DFT results

compound	space group	system	functional	result
wurtzite AlP	-	Te on the P site (TeP), 12.5% Te doping	DFT-r2SCAN	unit-cell parameter a 3.932 angstrom; c-axis length 6.415 angstrom; mean dopant–neighbour distance over the 4 closest atoms 2.686 angstrom; relative change in volume per atom 4.357 %
TiCu	-	(100) film, about 8 Å thick	DFT-PBE	unit-cell parameter a 3.128 angstrom; cell parameter along the b axis 5.921 angstrom; average nearest-neighbor distance ⟨d$_{NN}$⟩ 2.579 angstrom; distance between the outermost atomic planes 6.131 angstrom
tetragonal SnZrSr$_{2}$O$_{6}$	I4/m, tetragonal	La on the Sr site (LaSr), 1 of 6 replaced	DFT-PBE	unit-cell parameter a 5.815 angstrom; c-axis length 8.402 angstrom; mean dopant–neighbour distance over the 8 closest atoms 2.697 angstrom; relative change in volume per atom 1.622 %
cubic NiCoSi	F$\bar{4}$3m, cubic	Bi on the Si site (BiSi), 1 of 8 replaced	DFT-PBEsol	unit-cell parameter a 5.365 angstrom; mean dopant–neighbour distance over the 4 closest atoms 2.464 angstrom; relative change in volume per atom 4.410 %
ilmenite-type LiNbO3	R-3	Mo substituting for Nb, 1 in 8	DFT-PBEsol	unit-cell parameter a 5.186 angstrom; c-axis length 14.16 angstrom; mean dopant–neighbour distance over the 6 closest atoms 1.982 angstrom; relative change in volume per atom -0.444 %
triclinic Ni$_{3}$Fe$_{3}$Se$_{8}$	P$\bar{1}$, triclinic	Co on the Ni site (CoNi) (7-fold site), 1 of 6 replaced	DFT (LDA)	unit-cell parameter a 3.512 angstrom; cell parameter along the b axis 6.021 angstrom; c-axis length 10.62 angstrom; mean dopant–neighbour distance over the 7 closest atoms 2.401 angstrom; relative change in volume per atom -0.353 %
orthorhombic GaAlS$_{2}$Te	Imm2, orthorhombic	-	DFT-r2SCAN	unit-cell parameter a 7.106 angstrom; cell parameter along the b axis 7.129 angstrom; c-axis length 10.19 angstrom
trigonal SnGe$_{3}$Si$_{8}$	P3m1, trigonal	Al on the Si site (AlSi) (site 4 of 8), 1 of 24 replaced	DFT-PBE	unit-cell parameter a 3.994 angstrom; c-axis length 19.59 angstrom; mean dopant–neighbour distance over the 4 closest atoms 2.462 angstrom; relative change in volume per atom 0.610 %
monoclinic Ga$_{8}$P$_{3}$As$_{3}$Sb$_{2}$	Pm, monoclinic	-	DFT-r2SCAN	unit-cell parameter a 6.983 angstrom; cell parameter along the b axis 4.035 angstrom; c-axis length 13.38 angstrom
WMo	Pmmm	-	DFT-PBEsol	unit-cell parameter a 3.142 angstrom; cell parameter along the b axis 4.447 angstrom; c-axis length 8.897 angstrom
trigonal GeSi$_{3}$C$_{3}$Sn	P3m1, trigonal	-	DFT-PBE	unit-cell parameter a 3.377 angstrom; c-axis length 11.55 angstrom
AgAl5	C2/m	Pd substituting for Ag, 1 in 6	DFT-r2SCAN	unit-cell parameter a 14.60 angstrom; cell parameter along the b axis 2.896 angstrom; c-axis length 4.791 angstrom; mean dopant–neighbour distance over the 12 closest atoms 2.800 angstrom; relative change in volume per atom -0.868 %